Computed values

## ilmenite TiFeO3 (R-3), Mn substituting for Ti, 25% Mn
GGA-PBEsol results
unit-cell edge length a: 4.991 angstrom
unit-cell parameter c: 13.86 angstrom
⟨d⟩ from the doped site to its 6 NNs: 1.936 angstrom
per-atom volume change ΔV/V_0: -1.473 %